Computed values

the surface reaction SiOC(CH<sub>3</sub>)(CHC(CH<sub>3</sub>)(O))(ads) → acac(ads) + Si(ads) on Rh(100) (acac: acetylacetonate) was studied in harmonic transition-state theory on r2SCAN+rVV10//rev-vdW-DF2 (remark: the same calculation in rev-vdW-DF2 missed its lab check on barriers; the barrier may be too low, as DFT didn't follow the whole path), where its lg(k<sub>fwd</sub>/s⁻¹) at 200 °C equals 6.9, its lg(k<sub>fwd</sub>/s⁻¹) at 300 °C equals 7.9, its lg(k<sub>fwd</sub>/s⁻¹) at 400 °C equals 8.7 and its log10 of the reverse reaction rate per site in s⁻¹ at unit coverages and 300 °C equals 5.7.
Within harmonic transition-state theory on r2SCAN+rVV10//rev-vdW-DF2, the reaction Ir(CH2CHCHCH2)(Cp)* → Ir(CH2CHCCH2)(Cp)* + H* on Ir(111) precovered with 5.6 CO per nm² (1.61 nm² cell) (remark: the same calculation in rev-vdW-DF2 missed its lab check on clean surfaces' barriers; the barrier may be too low, as DFT didn't follow the whole path; the saddle is mainly another motion than the bond's breaking; may be too fast, as any rise to the separated fragments isn't counted) is found to have a lg(k<sub>fwd</sub>/s⁻¹) at 200 °C of 11.0, a lg(k<sub>fwd</sub>/s⁻¹) at 300 °C of 11.3 and a lg(k<sub>fwd</sub>/s⁻¹) at 400 °C of 11.6.
the reaction CH3OH* → CH3* + OH* on Ru(0001) precovered with 3.1 Me-amd per nm² (1.59 nm² cell, Me-amd: N,N'-dimethylacetamidinate) was studied in harmonic transition-state theory on optB88-vdW//rev-vdW-DF2 (remark: the same calculation in rev-vdW-DF2 missed its lab check on clean surfaces' barriers; the barrier may be too low, as DFT didn't follow the whole path), where its lg(k<sub>fwd</sub>/s⁻¹) at 200 °C equals -2.3, its lg(k<sub>fwd</sub>/s⁻¹) at 300 °C equals 0.2, its lg(k<sub>fwd</sub>/s⁻¹) at 400 °C equals 2.0, its log10 of the reverse reaction rate per site in s⁻¹ at unit coverages and 300 °C equals -3.4 and its log10 of the probability of reaction per impinging gas molecule at 300 °C, provided the layer does not block it equals -12.0.
Within harmonic transition-state theory on rev-vdW-DF2, surface decomposition of SiCl<sub>2</sub>I* to SiClI* + Cl* on the Si termination of Mo<sub>5</sub>Si<sub>3</sub>(110) (remark: this method missed its lab check on barriers; further bonds break past the saddle) is found to have a lg(k<sub>fwd</sub>/s⁻¹) at 200 °C of 11.3, a lg(k<sub>fwd</sub>/s⁻¹) at 300 °C of 11.6, a lg(k<sub>fwd</sub>/s⁻¹) at 400 °C of 11.8 and a log10 of the reverse reaction rate per site in s⁻¹ at unit coverages and 300 °C of 4.1.
AlH(CH<sub>3</sub>)I* dissociating to AlHI* + CH<sub>3</sub>* on Al/Cu-terminated η2 CuAl(001) in the b < c < a axis convention was studied in harmonic transition-state theory on optB88-vdW//rev-vdW-DF2 (remark: the same calculation in rev-vdW-DF2 missed its lab check on barriers), where its lg(k<sub>fwd</sub>/s⁻¹) at 200 °C equals 4.6, its lg(k<sub>fwd</sub>/s⁻¹) at 300 °C equals 6.0, its lg(k<sub>fwd</sub>/s⁻¹) at 400 °C equals 6.9, its log10 of the reverse reaction rate per site in s⁻¹ at unit coverages and 300 °C equals 6.9 and its log₁₀ of the surface reaction probability per collision from the gas phase at 300 °C equals 0.0.
Within harmonic transition-state theory on r2SCAN+rVV10//rev-vdW-DF2, Mo(acac)3(ads) → Mo(CH<sub>3</sub>C(O)CC(CH<sub>3</sub>)O)(acac)2(ads) + H(ads) on Si-precovered Mo(110) (11.4 Si/nm²) (1.75 nm² cell, acac: acetylacetonate) (remark: the same calculation in rev-vdW-DF2 missed its lab check on clean surfaces' barriers; may be too fast, as any rise to the separated fragments isn't counted) is found to have a lg(k<sub>fwd</sub>/s⁻¹) at 200 °C of 5.4, a lg(k<sub>fwd</sub>/s⁻¹) at 300 °C of 6.8, a lg(k<sub>fwd</sub>/s⁻¹) at 400 °C of 7.8 and a log₁₀ of the surface reaction probability per collision from the gas phase at 300 °C of 0.0.
Within harmonic transition-state theory on optB88-vdW//rev-vdW-DF2, the reaction Ni(tmeda)Cl2* → NiCl2* + tmeda* on Ni/Si-terminated NiSi(111) precovered with 2.6 N(CH3)2 per nm² (1.54 nm² cell, tmeda: tetramethylethylenediamine) (remark: the same calculation in rev-vdW-DF2 missed its lab check on clean surfaces' barriers; an adsorbed state may be short-lived; the path may rise further; only an estimate, as no saddle converged; may be too fast, as any rise to the separated fragments isn't counted) is found to have a lg(k<sub>fwd</sub>/s⁻¹) at 200 °C of 11.1, a lg(k<sub>fwd</sub>/s⁻¹) at 300 °C of 11.3 and a lg(k<sub>fwd</sub>/s⁻¹) at 400 °C of 11.4.
the reaction SiH3CH3* → CH3* + SiH3* on Ni-terminated δ-Ni2Si(100) (axes b < a < c) precovered with 5.7 CO per nm² (1.05 nm² cell) was studied in harmonic transition-state theory on RPBE//rev-vdW-DF2 (remark: the layer rearranges into a higher form than its reference, and a lower one may exist; only an estimate, as no saddle converged), where its lg(k<sub>fwd</sub>/s⁻¹) at 200 °C equals -9.1, its lg(k<sub>fwd</sub>/s⁻¹) at 300 °C equals -5.4, its lg(k<sub>fwd</sub>/s⁻¹) at 400 °C equals -2.8, its log10 of the reverse reaction rate per site in s⁻¹ at unit coverages and 300 °C equals 0.3 and its log10 of the probability of reaction per impinging gas molecule at 300 °C, provided the layer does not block it equals -18.4.
the transfer of one phosphorus atom from adsorbed MoP(PF<sub>3</sub>) to the Mo/N-terminated β-Mo<sub>2</sub>N(001) surface to leave adsorbed Mo(PF<sub>3</sub>) was studied in harmonic transition-state theory on r2SCAN+rVV10//rev-vdW-DF2 (remark: the same calculation in rev-vdW-DF2 missed its lab check on barriers; the saddle has no imaginary mode on a rigid slab; the barrier may be too low, as DFT didn't follow the whole path), where its lg(k<sub>fwd</sub>/s⁻¹) at 200 °C equals 2.0, its lg(k<sub>fwd</sub>/s⁻¹) at 300 °C equals 3.9, its lg(k<sub>fwd</sub>/s⁻¹) at 400 °C equals 5.2 and its log10 of the reverse reaction rate per site in s⁻¹ at unit coverages and 300 °C equals 5.3.
SiCl<sub>2</sub>F* → SiCl<sub>2</sub>* + F* on the Si/Ti-terminated C54-TiSi<sub>2</sub>(131) surface (lattice parameters a < b < c) was studied in harmonic transition-state theory on r2SCAN+rVV10//rev-vdW-DF2 (remark: the same calculation in rev-vdW-DF2 missed its lab check on barriers; no saddle, as the path falls straight to the products; further bonds break past the saddle), where its lg(k<sub>fwd</sub>/s⁻¹) at 200 °C equals 12.0, its lg(k<sub>fwd</sub>/s⁻¹) at 300 °C equals 12.1, its lg(k<sub>fwd</sub>/s⁻¹) at 400 °C equals 12.2 and its log10 of the reverse reaction rate per site in s⁻¹ at unit coverages and 300 °C equals 3.7.
the decomposition of surface-bound CH<sub>2</sub>CHCO to surface-bound CHCHCO and hydrogen adatom on Ni(111) was studied in harmonic transition-state theory on r2SCAN+rVV10//rev-vdW-DF2 (remark: the same calculation in rev-vdW-DF2 missed its lab check on barriers), where its lg(k<sub>fwd</sub>/s⁻¹) at 200 °C equals 9.8, its lg(k<sub>fwd</sub>/s⁻¹) at 300 °C equals 10.4, its lg(k<sub>fwd</sub>/s⁻¹) at 400 °C equals 10.8 and its log10 of the reverse reaction rate per site in s⁻¹ at unit coverages and 300 °C equals 7.8.
Within harmonic transition-state theory on rev-vdW-DF2, the reaction TaCl5* + H* → TaCl4* + HCl* on Si-terminated TaSi2(10-12) precovered with 13.8 H per nm² (1.53 nm² cell) (remark: this method missed its lab check on clean surfaces' barriers; the surface itself rearranges; the layer rearranges into a higher form than its reference, and a lower one may exist; the barrier may be too low, as DFT didn't follow the whole path; DFT didn't follow the whole path; may be too fast, as any rise to the separated fragments isn't counted) is found to have a common logarithm of the rate constant of the forward reaction in s⁻¹ per site, at 200 °C and unit coverages of -6.3, a common logarithm of the rate constant of the forward reaction in s⁻¹ per site, at 300 °C and unit coverages of -2.8 and a common logarithm of the rate constant of the forward reaction in s⁻¹ per site, at 400 °C and unit coverages of -0.4.